First-principles data

With DFT-PBEsol, we obtain for cubic OsSb3 (space group Im-3) a logarithmically averaged phonon energy ħω_log including SOC of 11.0 meV, a clean-limit London penetration depth with spin-orbit coupling of 165 nm, a ξ_clean (incl. spin-orbit coupling) of 15 nm, a spread of SC gap Δ(k) over the FS (w/ SOC) of 15 % and a twice the first moment of the Eliashberg function α²F(ω) with SOC of 165 meV².